Formula	Method	Remark	Energy of substitutional In relative to the lowest-energy In configuration there [eV]	Excess energy of the In_Rh–V_Rh defect complex over the most favorable In state there [eV]	In interstitial(cy) energy relative to the In ground-state configuration there [eV]
In diffusion along the Σ5 (210)[001] symmetric tilt grain boundary in fcc Rh	DFT-PBEsol	the same calculation in r2SCAN missed its lab check	0.00	0.45	1.20